Cd4 Po1 Te3 (space group I4̄2m) by r²SCAN+rVV10 -> shear modulus 13 GPa, Young's modulus 35 GPa
cubic perovskite BaNbO₃ (space group Pm3̄m) by r²SCAN+rVV10 -> shear modulus 102 GPa, Young's modulus 259 GPa